Simulation summary

A Si atom (in Br2Si; bonded to 2 Br, and to O and Ru of the surface) of reacted SiBr4 (split into Br2Si (on O and Ru) and 2 × Br (on Ru)) on Ru(0001), with a quarter layer of O in hcp hollows (2×2) (coverage 0.99 per nm²) was studied in PBEsol ΔSCF on r2SCAN+rVV10 geometries (remark: not checked against measurements; other products may be lower), where its work-function-corrected Si 2p3/2 binding energy shift vs. Si with 4 bonded Br neighbours in SiBr$_{4}$ vapour (Φ of the adsorbate-free surface added) equals -3.70 eV. Within r2SCAN ΔSCF on r2SCAN+rVV10 geometries, a Si atom (in C6H14NSi; bonded to N, and to 3 Rh of the surface) of reacted SiH3(NiPr2) (split into C6H14NSi (on Rh) and 3 × H (on Rh)) on bare (111)-oriented rhodium surface (surface concentration Γ = 1.01 nm⁻²) (remark: not checked against measurements; other products may be lower) is found to have a Si 2p3/2 XPS chemical shift vs. Si bonded to 3 H and N in the free SiH$_{3}$(NiPr$_{2}$) molecule, corrected by adding the work function of the surface without the adsorbate of -1.98 eV, an initial-state part of the Si 2p3/2 shift (relative to Si bonded to 3 H and N in gaseous SiH3(NiPr2), after adding the adsorbate-free surface's work function) of 1.40 eV and a final-state (screening) part of the Si 2p3/2 shift (relative to Si bonded to 3 H and N in gaseous SiH3(NiPr2), after adding the adsorbate-free surface's work function) of -3.38 eV. A Si atom (in C3H7Cl2Si; bonded to C and 2 Cl, and to O of the surface) of reacted Si(nPr)Cl3 (split into C3H7Cl2Si (on Hf and O) and Cl (on Hf)) on hydroxylated m-HfO$_{2}$($\bar{1}$11) with terminal and bridging OH coverages of 2.3 and 2.3 nm⁻² (surface concentration Γ = 0.76 nm⁻²) was studied in PBEsol ΔSCF on r2SCAN+rVV10 geometries (remark: not checked against measurements; other products may be lower), where its core-level Si 2p3/2 binding-energy shift (relative to Si bonded to C and 3 Cl in gaseous Si(nPr)Cl3) equals -1.57 eV. Within PBEsol ΔSCF on r2SCAN+rVV10 geometries, a Si atom (in C3H9OSi; bonded to O and 2 C, and to O of the surface) of the adsorbed product of the step O-SiMe3* + H2O2 → O-SiMe2(OMe)* + H2O (earlier: SiMe3(NMe2) binds at O-H and loses NMe2 as HNMe2) on α-cristobalite SiO2(101) with 4.9 single silanols per nm² (coverage 0.61 per nm²) (remark: not checked against measurements; the product may have lower forms) is found to have a Si 2p3/2 core-level shift (CLS) referenced to Si with one N and 3 C neighbors in the free SiMe3(NMe2) molecule of 1.36 eV. Within PBEsol ΔSCF on r2SCAN+rVV10 geometries, a Si atom (in ClHSi; bonded to H and Cl, and to Co and Si of the surface) of reacted SiH2Cl2 (split into ClH2Si (on Co and Si) and Cl (on Co and Si)) on uncovered (111) face of CoSi$_{2}$ with a terminal silicon–cobalt–silicon trilayer (surface concentration Γ = 0.91 nm⁻²) (remark: not checked against measurements; other products may be lower) is found to have a Si 2p3/2 core-electron binding energy shift (ΔCEBE) from Si attached to 2 H and 2 Cl in an isolated SiH$_{2}$Cl$_{2}$ molecule after adding the work function of the surface without adsorbate of -2.92 eV. A Si atom (in ClH7HfN3Si; bonded to 2 H, 2 N and Cl) of the adsorbed product of the step Hf-N-H* + SiH2Cl2 → Hf-N-SiH2Cl* + HCl (earlier: HfCl4 binds at N-H and loses Cl as HCl, then NH3 replaces the grafted group's Cl with NH2, releasing HCl (three times)) on β-Si$_{3}$N$_{4}$(0001) (6.0 NH$_{2}$/nm², 6.0 NH/nm²) (surface concentration Γ = 0.67 nm⁻²) was studied in r2SCAN ΔSCF on r2SCAN+rVV10 geometries (remark: not checked against measurements; the product may have lower forms), where its Si 2p3/2 BE shift relative to gas-phase SiH$_{2}$Cl$_{2}$ (Si bonded to 2 H and 2 Cl) equals -4.82 eV, its initial-state ΔBE of Si 2p3/2 (reference: Si bonded to 2 H and 2 Cl in SiH$_{2}$Cl$_{2}$ vapor) equals -3.55 eV and its ΔBE_final(Si 2p3/2) (screening term, vs Si bonded to 2 H and 2 Cl in gas-phase SiH$_{2}$Cl$_{2}$) equals -1.27 eV. A Si atom (in ClSi; bonded to Cl, and to 4 Mo of the surface; one of 2 alike) of reacted Si2Cl6 (split into 2 × ClSi (on Mo) and 4 × Cl (on Mo)) on bare (110)-oriented molybdenum surface (surface concentration Γ = 0.89 nm⁻²) was studied in r2SCAN ΔSCF on r2SCAN+rVV10 geometries (remark: not checked against measurements; other products may be lower), where its Si 2p3/2 binding energy shift with respect to Si bound to 3 Cl and another Si in gaseous Si$_{2}$Cl$_{6}$ (adsorbate-free surface's work function added) equals -5.15 eV, its ΔBE_initial(Si 2p3/2) vs Si bonded to 3 Cl and Si in gas-phase Si$_{2}$Cl$_{6}$ (adsorbate-free surface WF added) equals -2.05 eV and its Si 2p3/2 binding-energy shift due to final-state screening (relative to Si with bonds to 3 Cl and Si in Si$_{2}$Cl$_{6}$ vapour, after adding the adsorbate-free surface's work function) equals -3.10 eV. A Si atom (in SiH3; bonded to 3 H, and to O of the surface) of reacted trisilylamine (split into SiH3 (on O) and H6NSi2 (on Zr)) on ZrO$_{2}$($\bar{1}$11) (monoclinic, clean surface) (surface concentration Γ = 0.75 nm⁻²) was studied in PBEsol ΔSCF on r2SCAN+rVV10 geometries (remark: not checked against measurements; other products may be lower), where its ΔBE(Si 2p3/2) vs. Si bonded to 3 H and N in SiH$_{3}$(NSi$_{2}$H$_{6}$)(g) equals -0.76 eV. Within r2SCAN ΔSCF on r2SCAN+rVV10 geometries, a Si atom (in Cl3Si; bonded to 3 Cl, and to Si of the surface) of reacted SiCl4 (split into Cl3Si (on Si and Ti) and Cl (on Ti)) on pristine (001) facet of C54-type TiSi$_{2}$ (surface concentration Γ = 0.64 nm⁻²) (remark: not checked against measurements; the thin slab distorts; the surface is metastable, as it has a lower form; other products may be lower) is found to have a work-function-corrected Si 2p3/2 binding energy shift vs. Si with 4 bonded Cl neighbours in SiCl$_{4}$ vapour (Φ of the adsorbate-free surface added) of -4.30 eV, an initial-state Si 2p3/2 binding energy shift (vs. Si bound to 4 Cl in gaseous SiCl$_{4}$, work function of the adsorbate-free surface added) of -1.34 eV and a final-state (FS) term of the Si 2p3/2 CLS (ref. Si bound to 4 Cl in SiCl$_{4}$ gas, adsorbate-free surface WF added) of -2.96 eV. A Si atom (in C6H14NSi; bonded to N, and to 3 Ir of the surface) of reacted SiH3(NiPr2) (split into C6H14NSi (on Ir) and 3 × H (on Ir)) on bare (111)-oriented iridium surface (surface concentration Γ = 0.98 nm⁻²) was studied in r2SCAN ΔSCF on r2SCAN+rVV10 geometries (remark: not checked against measurements; other products may be lower), where its Si 2p3/2 XPS chemical shift vs. Si bonded to 3 H and N in the free SiH$_{3}$(NiPr$_{2}$) molecule, corrected by adding the work function of the surface without the adsorbate equals -1.13 eV, its initial-state part of the Si 2p3/2 shift (relative to Si bonded to 3 H and N in gaseous SiH3(NiPr2), after adding the adsorbate-free surface's work function) equals 2.09 eV and its final-state (screening) part of the Si 2p3/2 shift (relative to Si bonded to 3 H and N in gaseous SiH3(NiPr2), after adding the adsorbate-free surface's work function) equals -3.22 eV. A Si atom (bonded to 3 Cl, and to Ti of the surface) of intact adsorbed Si2Cl6 on clean TiN(100) surface (surface concentration Γ = 0.86 nm⁻²) was studied in RPBE ΔSCF on r2SCAN+rVV10 geometries (remark: not checked against measurements; partly dissociated, with a bond stretched by over 18%), where its Si 2p3/2 binding energy shift with respect to Si bound to 3 Cl and another Si in gaseous Si$_{2}$Cl$_{6}$ (adsorbate-free surface's work function added) equals -4.72 eV. A Si atom (in H7NSi3; bonded to 2 H and N, and to 2 Ni and Al of the surface) of reacted trisilylamine (split into H7NSi3 (on Al and Ni) and 2 × H (on Ni)) on clean NiAl(110) surface (surface concentration Γ = 1.08 nm⁻²) was studied in PBEsol ΔSCF on r2SCAN+rVV10 geometries (remark: not checked against measurements; other products may be lower), where its Si 2p3/2 XPS chemical shift vs. Si bonded to 3 H and N in the free SiH$_{3}$(NSi$_{2}$H$_{6}$) molecule, corrected by adding the work function of the surface without the adsorbate equals -1.95 eV. Within PBEsol ΔSCF on r2SCAN+rVV10 geometries, a Si atom (bonded to 3 Cl, and to O of the surface) of intact adsorbed SiHCl3 on bare amorphous InGaZnO4 (coverage 0.86 per nm²) (remark: not checked against measurements; one small patch, and a learned potential made the glass; partly dissociated, with a bond stretched by over 18%; at best metastable, as a reacted form is lower) is found to have a ΔBE(Si 2p3/2) vs. Si bonded to H and 3 Cl in SiHCl$_{3}$(g) of -0.42 eV. Within PBEsol ΔSCF on r2SCAN+rVV10 geometries, a Si atom (bonded to 3 Cl and Si, and to O of the surface) of intact adsorbed Si2Cl6 on bare MgO(100) (coverage 0.71 per nm²) (remark: not checked against measurements; a bond of the surface opens) is found to have a Si 2p3/2 XPS chemical shift referenced to the Si atom bonded to Si and 3 Cl in the free Si$_{2}$Cl$_{6}$ molecule of -2.06 eV. Within r2SCAN ΔSCF on r2SCAN+rVV10 geometries, a Si atom (bonded to 2 Cl, and to 2 Ru of the surface) of intact adsorbed SiCl2 on clean RuAl(110) surface (surface concentration Γ = 1.00 nm⁻²) (remark: not checked against measurements; at best metastable, as a reacted form is lower) is found to have a work-function-corrected Si 2p3/2 binding energy shift vs. Si with 2 bonded Cl neighbours in SiCl$_{2}$ vapour (Φ of the adsorbate-free surface added) of -4.42 eV, an initial-state Si 2p3/2 binding energy shift (vs. Si bound to 2 Cl in gaseous SiCl$_{2}$, work function of the adsorbate-free surface added) of -0.74 eV and a final-state (FS) term of the Si 2p3/2 CLS (ref. Si bound to 2 Cl in SiCl$_{2}$ gas, adsorbate-free surface WF added) of -3.68 eV. A Si atom (in Cl5Si2; bonded to 3 Cl and Si) of the adsorbed product of the step Si-H* + Si2Cl6 → Si-Si(SiCl3)Cl2* + HCl (SiCl3 = trichlorosilyl) on Si(100)-(2×1) with the dangling bond of every dimer atom saturated by one H (surface concentration Γ = 0.85 nm⁻²) was studied in HSE06 ΔSCF on r2SCAN+rVV10 geometries (remark: not checked against measurements; the product may have lower forms), where its Si 2p3/2 XPS chemical shift referenced to the Si atom bonded to Si and 3 Cl in the free Si$_{2}$Cl$_{6}$ molecule equals -1.75 eV. A Si atom (bonded to 3 O of the surface) of reacted SiF2 (split into Si (on O) and 2 × F (on Al)) on bare α-Al$_{2}$O$_{3}$ (0001) substrate (surface concentration Γ = 0.73 nm⁻²) was studied in r2SCAN ΔSCF on r2SCAN+rVV10 geometries (remark: not checked against measurements; other products may be lower), where its shift in Si 2p3/2 core ionisation energy relative to silicon attached to 2 F in SiF$_{2}$ gas equals -3.75 eV, its initial-state contribution to the Si 2p3/2 core-level shift relative to Si bonded to 2 F in gas-phase SiF$_{2}$ equals -1.60 eV and its final-state contribution to the Si 2p3/2 core-level shift relative to Si bonded to 2 F in gas-phase SiF$_{2}$ equals -2.15 eV. Within PBEsol ΔSCF on r2SCAN+rVV10 geometries, a Si atom (bonded to 3 N, and to Ni of the surface) of intact adsorbed SiH(NMe2)3 on clean (010)-oriented NiSi surface (Pnma convention, b shorter than a and c) (surface concentration Γ = 0.89 nm⁻²) (remark: not checked against measurements; the thin slab distorts; the surface is metastable, as it has a lower form; at best metastable, as a reacted form is lower) is found to have a core-level Si 2p3/2 binding-energy shift (relative to Si bonded to H and 3 N in gaseous SiH(NMe2)3, after adding the adsorbate-free surface's work function) of 0.05 eV. Within r2SCAN ΔSCF on r2SCAN+rVV10 geometries, a Si atom (in C3H9Si; bonded to 3 C, and to O of the surface) of the adsorbed product of the step O-H* + SiMe3(NMe2) → O-SiMe3* + HNMe2 on Si0.5Ge0.5(100), with OH on each dimer's Si and H on its Ge, on alternate sides of the row (coverage 0.82 per nm²) (remark: not checked against measurements; one random arrangement of the alloy; the product may have lower forms) is found to have a Si 2p3/2 core-level shift (CLS) referenced to Si with one N and 3 C neighbors in the free SiMe3(NMe2) molecule of -0.34 eV, an initial-state part of the Si 2p3/2 shift (relative to Si bonded to N and 3 C in gaseous SiMe3(NMe2)) of 0.90 eV and a final-state (screening) part of the Si 2p3/2 shift (relative to Si bonded to N and 3 C in gaseous SiMe3(NMe2)) of -1.24 eV. A Si atom (in SiH; bonded to H, and to 4 W of the surface) of reacted SiH2Cl2 (split into SiH2 (on W) and 2 × Cl (on W)) on bare W(110) (coverage 0.88 per nm²) was studied in PBEsol ΔSCF on r2SCAN+rVV10 geometries (remark: not checked against measurements; other products may be lower), where its Si 2p3/2 core-electron binding energy shift (ΔCEBE) from Si attached to 2 H and 2 Cl in an isolated SiH$_{2}$Cl$_{2}$ molecule after adding the work function of the surface without adsorbate equals -4.31 eV.